DFT results

According to DD-r2SCAN, a nitrogen self-interstitial in β-Si3N4 (spin-polarized, total moment 1 μB at charge state 0 and 0 μB at charge state -1, not the lowest-energy structure but a metastable one at charge state 0) (remark: such barriers missed their lab check, and real ones can be far lower) has a classical capture barrier from the configuration-coordinate curves (electron capture at charge 0) of 2.34 eV, a Marcus capture barrier (electron capture at charge 0) of 1.24 eV and a Marcus capture barrier (hole capture at charge -1) of 0.10 eV.

According to DD-r2SCAN, an arsenic substitutional on oxygen in baddeleyite-type HfO2 (at the O site with 3 Hf neighbors (average distance 2.08 Å), spin moment 1 μB in the +2 charge state and 0 μB in the +1 charge state, with the +1 charge state in a metastable structure) (remark: it has rearranged away from the named sites; one charge is never the lowest (negative U); such barriers missed their lab check, and real ones can be far lower) has a classical capture barrier from the configuration-coordinate curves (electron capture at charge +2) of 1.64 eV and a Marcus capture barrier (electron capture at charge +2) of 1.56 eV.